Simulation summary

| Crystal | Space group | Functional | Bulk elastic modulus [GPa] | measured |
|---|---|---|---|---|
| hexagonal Y₈Si₁₁ | P-6m2 | r2SCAN | 73 | - |
| La6CoPd2 | P21/c | r2SCAN | 33 | - |
| cubic IrAsSe | P2₁3 | r2SCAN | 168 | - |
| rhombohedral Sc₃MgCu₄ | R-3m | r2SCAN | 90 | - |
| ScMo2O6 | P21/c | r2SCAN | 225 | - |
| tetragonal FeRh₅Ga₄ | P4/mmm | r2SCAN | 212 | - |
| ErTa2N4 | Pnma | r2SCAN | 248 | - |
| ZnSc6S4 | C2/m | r2SCAN | 84 | - |
| orthorhombic Li₂Rh₃B₂ | Pbam | r2SCAN | 172 | - |
| B19′ ZrCu | - | r2SCAN | 125 | ZrCu (amorphous): bulk modulus 101.2 GPa (metallic glass) |
| cubic Co₂ZnSi | Fm-3m | PBEsol | 227 | - |
| monoclinic Ca₂W₂N₅ | C2/m | r2SCAN | 133 | - |
| Ho5PdSb2 | Pnma | r²SCAN+rVV10 | 71 | - |
| tetragonal AgMg₂AlSe₄ | I-42m | r²SCAN+rVV10 | 55 | - |
| monoclinic BiOsSb₁₄Te₂₄ | Cm | r²SCAN+rVV10 | 31 | - |
| 4H-BaMnO₃ | - | r²SCAN+U | 132 | - |
| Cu8Cd4Sn3OsTe8Se8 | Imm2 | r²SCAN+rVV10 | 59 | - |
| inverse Heusler Mn₂CoSi | - | r2SCAN | 168 | - |
| monoclinic Mn₄FeGe | C2/m | r2SCAN | 99 | - |
| LiLaAs | P-6m2 | r²SCAN+rVV10 | 64 | - |
| FeCo3Ge | R-3m | r2SCAN | 204 | - |
| tetragonal CaCo₂B₂ | I4/mmm | r2SCAN | 112 | - |
| monoclinic InCl₃ | C2/m | r2SCAN | 12 | - |
| hexagonal Ta₅Al₃C | P6₃/mcm | LDA | 205 | - |